DFT results

the aqueous reaction HF + Ga(OH)2(SbH2)(H2O) → GaF(OH)2(H2O) + SbH3 (undissociated molecules at 1 mol/L in pure water, no explicit solvent) was studied in PBE0-D3(BJ)/SMD//B3LYP-D4 (remark: checked against only a few measurements; the continuum hydrates HF too weakly), where its Gibbs free energy of reaction at 25 °C equals -29.3 kJ mol⁻¹.
Within r²SCAN+rVV10, the etch step (*O)SiF3 + H2O(g) → *OH + SiF3(OH)(g) (H2O breaking the last Si-O back bond) on hydroxylated α-cristobalite SiO₂(101) (4.9 OH/nm², single silanols) (1.63 nm² supercell) is found to have a vacuum-aligned highest occupied level of the product slab, free of gaseous products of -8.08 eV, a bottom of the slab's unoccupied states relative to vacuum at the end of the step, with any evolved gas removed of -1.50 eV and an outward surface dipole change per cell from before to after the step, with any gas-phase product removed of 0.13 e Å.